CuPt-ordered InGaSb2 in R3m by PET-OMat-S (machine-learned potential) => lowest optical phonon at the zone centre (negative if imaginary) 30.47 cm⁻¹
europium palladium germanide EuPd₂Ge₂ in P4/nmm, tetragonal by PET-OMat-S (machine-learned potential) => lowest optical phonon at the zone centre (negative if imaginary) 54.64 cm⁻¹